Computed values

| Crystal | System | Functional | Remark | E_diss at 0 K [eV] |
|---|---|---|---|---|
| gas-phase dissociation TiCl3(hfac)⁺ → TiCl3⁺ + hfac | hfac: hexafluoroacetylacetonato | ωB97M-V//ωB97X-D3(BJ) | not checked against measurements | 2.68 |
| gas-phase dissociation Nb(iPr)Cl4⁻ → NbCl4 + iPr⁻ | - | ωB97M-V//ωB97X-D3(BJ) | not checked against measurements | 4.52 |
| gas-phase dissociation NbCl4(OSiMe3)⁻ → NbCl3(OSiMe3) + Cl⁻ | - | ωB97M-V//ωB97X-D3(BJ) | not checked against measurements | 2.49 |
| the gas-phase dissociation TaCl3(OH)⁻ → TaCl2(OH)⁻ (rearranged) + Cl | - | ωB97M-V//ωB97X-D3(BJ) | not checked against measurements; spin-contaminated | 4.99 |
| the gas-phase dissociation NbF5(SMe2)⁺ (in loosely held pieces) → NbF4(SMe2)⁺ + F | - | ωB97M-V//ωB97X-D3(BJ) | not checked against measurements | 3.35 |
| the gas-phase dissociation As(NMe2)2⁺ → As(NMe2) + NMe2⁺ (rearranged) | - | ωB97M-V//ωB97X-D3(BJ) | not checked against measurements; a ground state's spin is unsure | 2.25 |
| gas-phase dissociation V(SiH3)3⁻ (rearranged) → V(SiH3)2 + SiH3⁻ | - | ωB97M-V//ωB97X-D3(BJ) | not checked against measurements | 2.83 |
| the gas-phase dissociation Mn(SiH3)(CO)4⁺ (rearranged) → Mn(CO)4 + SiH3⁺ | - | ωB97M-V//ωB97X-D3(BJ) | not checked against measurements; a ground state's spin is unsure | 3.15 |
| the gas-phase dissociation SiH3(NiPr2)⁺ → SiH3 + NiPr2⁺ (rearranged) | - | ωB97M-V//ωB97X-D3(BJ) | not checked against measurements | 0.71 |
| gas-phase dissociation NbF5(thf)⁻ → NbF5⁻ + THF | thf: tetrahydrofuran | ωB97M-V//ωB97X-D3(BJ) | not checked against measurements | 0.65 |
| gas-phase dissociation W(CO)4(PMe3)⁺ → W(CO)3(PMe3)⁺ + CO | - | ωB97M-V//ωB97X-D3(BJ) | not checked against measurements; far from the other functionals | 1.73 |
| gas-phase dissociation MnCp(CO)(SMe2)⁻ (in loosely held pieces) → Mn(CO)(SMe2) + Cp⁻ | - | ωB97M-V//ωB97X-D3(BJ) | not checked against measurements; a ground state's spin is unsure; spin-contaminated | 2.23 |
| gas-phase dissociation SbCl3(SMe2)⁺ (in loosely held pieces) → SbCl2(SMe2) + Cl⁺ | - | ωB97M-V//ωB97X-D3(BJ) | not checked against measurements | 8.05 |
| gas-phase dissociation PtHMe(cod)⁺ → PtH(cod)⁺ + CH3 | cod: 1,5-cyclooctadiene | ωB97M-V//ωB97X-D3(BJ) | not checked against measurements | 1.40 |
| gas-phase dissociation InMe(NMe2)2⁺ → InMe(NMe2) + NMe2⁺ (rearranged) | - | ωB97M-V//ωB97X-D3(BJ) | not checked against measurements | 1.30 |
| the gas-phase dissociation MgCl(NEtMe)⁻ → MgCl⁻ + NEtMe | - | ωB97M-V//ωB97X-D3(BJ) | not checked against measurements | 1.88 |